Computed values

[mBEEF] NiPtF2 (R-3m), (11-20) surface, t_film = 8.4 Å (remark: doubtful): work function = 4.8 eV
[r²SCAN+SOC] YSc4 (I4/mmm), (110) surface, 9.3 Å film: work function = 2.8 eV
[DFT (LDA)] TiMoReS6 (Cm), sheet, 2 layers: work function = 5.7 eV
[BEEF-vdW] MoTaN2 (P-6m2), (11-20) surface, t_film = 7.2 Å: work function = 4.1 eV
[v2-sregTM] Al3Co2 (I4/mmm), (101) surface, t_film = 8.6 Å: work function = 4.3 eV
[r²SCAN+SOC] GaO (P41212), (001) surface, t_film = 13.5 Å: work function = 5.4 eV
[DFT (r2SCAN)] Cu2Ag3 (R-3m), (11-20) surface, t_film = 11.1 Å: work function = 4.2 eV
[DFT (PBEsol)] NaCuZrTe3 (Pnma), (100) surface, 14.7 Å film: work function = 3.4 eV
[DFT (r2SCAN)] Ni2Pt (I41/amd), (001) surface, t_film = 16.5 Å: work function = 5.2 eV
[DFT (r2SCAN)] RuTa3 (Fm-3m), (110) surface, t_film = 6.8 Å: work function = 4.6 eV
[optPBE-vdW] Y4Sc3 (I4/mmm), (101) surface, 3.4 Å film: work function = 3.2 eV
[HISS] NiAuSn3 (P21/c), (100) surface, 13.1 Å film: work function = 4.6 eV
[DFT (PBEsol)] Ru4WV5 (P4/mmm), (110) surface, t_film = 6.3 Å: work function = 4.8 eV
[DFT (r2SCAN)] Ca2Mg3Y (P4/mmm), (110) surface, 5.4 Å film: work function = 3.2 eV
[HSE12] Y3AsS2 (P-3m1), (11-20) surface, t_film = 7.9 Å: work function = 2.9 eV
[HISS] Ge5Si3C2 (Imm2), (010) surface, t_film = 3.6 Å: work function = 4.4 eV